Calculated properties

At the PBEsol+DMFT level, tetragonal Ba2 Ru1 S6 Sr1 (No. 87) shows a maximum dynamically screened moment of a d shell in the paramagnetic state of 0.298 Bohr magnetons and a largest instantaneous d-shell moment m_inst of 1.280 Bohr magnetons.
According to PBEsol+D3, an atomically thin sheet of Ge1 S4 Sn1 (on the lattice of SnGeSe4) has an ionization potential of 6.73 eV.
According to PET-MAD-S 1.6 (machine-learned potential), hexagonal Hf1 N1 Sc1 (No. 187) has a bulk modulus of 126 GPa.
At the PBEsol level, tetragonal Cs1 Se1 Tl1 (No. 129) (remark: doubtful) shows a static dielectric constant κ of 14.1.
At the PET-OMat-S+D3(BJ) (machine-learned potential) level, Ca4BiTe2Br (P2) shows a bulk modulus of 38 GPa.
According to SevenNet-0 (machine-learned potential), cubic Ir1 Ru7 (No. 225) has a cell volume per atom of 14.0 Å³/atom.
According to LDA (VWN), trigonal Hf1 S2 Se4 Zr2 (No. 156) (-1.5% biaxial strain in the (0001) plane) (remark: doubtful: the gap is so narrow that the bands may be crossed or inverted) has a calculated band gap of 0.02 eV.
At the HSE06 level, Co3Au3Sn2 (Pm) shows a magnetization M of 0.00 μ_B/atom.
According to r²SCAN, monoclinic Ag2 Cu1 Fe1 O4 (No. 10) (+2.25% shear strain between [010] and [001]) has a calculated band gap of 0.00 eV.
According to r²SCAN, monoclinic S1 Se1 Te2 Zn4 (No. 8) (+0.8% uniaxial strain along [001]) has a conduction-band effective mass of 0.15 m_e.
According to PBEsol+D3, Rb2CaMgSb2 (P-4m2) (-0.5% uniaxial strain along [001]) has a calculated band gap of 1.14 eV.
According to MS2, tetragonal Hg2 P4 Si1 Sn1 (No. 82) has a directional harmonic mean hole mass ⟨1/mh*⟩⁻¹ of 0.208 m_e.